DFT results

formula & space group & theory & volume [Å³ per atom] \\
\hline
HgZnTe2 & P3m1 & SevenNet-l3i5 (machine-learned potential) & 33.2 \\